DFT results

PbFeO4B [Pnma] by r²SCAN+U => net spin moment 0.00 μB per atom
Cr2LiK3Cl9 [P-3m1] by r²SCAN+U => net spin moment 0.47 μB per atom
CrZnSiO5 [P-1] by r²SCAN+U => net spin moment 0.25 μB per atom
PuPbCs2O6 [C2/m] by r2SCAN => net spin moment 0.00 μB per atom
NiTiWO6 [P-31c] by r²SCAN+U => net spin moment 0.00 μB per atom
PtNbTi2 [Ama2] by r2SCAN => net spin moment 0.00 μB per atom
UAc2NaSe6 [R3] by r²SCAN+rVV10 => net spin moment 0.00 μB per atom
Pu2Li6O7 [P-1] by r2SCAN => net spin moment 0.00 μB per atom